Calculated properties

compound & system & method & remark & (+1/-1) charge transition level above the Ge VBM [eV] \\
\hline
O-vacancy center plus extra H in the near-interface region of the GeO$_2$/Ge(001) structure & z = 0.4 Å into amorphous GeO$_2$, with z = 0 at interface 1 & HISS & one site in one model; the passivant doesn't stay bonded at the defect; the same calculation in HSE06 missed its lab check & 0.63 \\